Computed values

| Crystal | Space group | System | Theory | Remark | Result |
|---|---|---|---|---|---|
| Co3Pt2Ni4 | C2/m | - | HISS | doubtful: the cells may be in different spin or electronic states, so their differences needn't come from the stated change | total magnetic moment per atom 1.17 μB per atom |
| Ti4N5 | I4/m | (100) surface, 6.6 Å film | GGA-PBEsol | - | near-Fermi-level density of states (DOS, window half-width ≈ 0.2 eV) 0.210 states/eV per atom |
| CaRh2B2 | Fddd | (010) surface, 4.6 Å film | DFT-LDA | - | electron work function 4.49 eV |
| TiCu4ZnAl2 | P4/mmm | V_{Al}^{0} defect (next to 8 Cu and 4 Ti), 32-atom host supercell | r2SCAN+D3(BJ)-ATM | - | near-Fermi-level density of states (DOS, window half-width ≈ 0.4 eV) 0.449 states/eV per atom |